Computed values

We ran PBEsol+SOC on tetragonal molybdenum(IV) oxide and found that its total magnetic moment per atom is 0.61 Bohr magnetons per atom.
We ran EAM (force field) on Mg2Pd2Al (space group Immm) (+1.5% uniaxial strain along [001]) (remark: doubtful: it relaxed to a cell whose proportions differ from the given one's by over 8%) and found that its total energy per atom referenced to zero strain is 0.786 meV/atom and its longitudinal stress in uniaxial tension (+) or compression (−) is 0.875 GPa.
When V4SiSnC2 (space group P-6m2) is calculated with r2SCAN, the E_f is -0.49 eV per atom.
We ran r2SCAN on Ag2ZnSiTe4 (space group I-42m) and found that its average volume per atom is 30.0 Å³ per atom.